Calculated properties

HSE06+D3 run on carbon diselenide (space group P42/mnm), at a pressure of 3 GPa, P41212 starting geometry finished: theoretical density = 3.741 g/cm3, avg. NN distance r_NN = 1.682 Å, minimum distance from C to any other atom = 1.682 Å
rev-vdW-DF2 run on butter of arsenic (space group P21/c), under 8 GPa finished: theoretical density = 3.674 g/cm3, avg. NN distance r_NN = 2.241 Å, average distance from the As site to its 4 nearest neighbors = 2.391 Å
r²SCAN run on Ti-Ni-Zn compound Ti2Ni2Zn3 (space group C2/m) finished: theoretical density = 7.100 g/cm3, avg. NN distance r_NN = 2.417 Å, length of lattice vector a = 8.379 Å, unit-cell parameter b = 3.990 Å, lattice parameter c = 6.096 Å, conventional unit-cell parameter β = 110.1 degrees
HSE06+D3 run on ScSiS3 (space group R-3) finished: theoretical density = 2.593 g/cm3, avg. NN distance r_NN = 2.231 Å, length of lattice vector a = 6.189 Å, lattice parameter c = 19.60 Å, average distance from the S site to its first coordination shell = 2.135 Å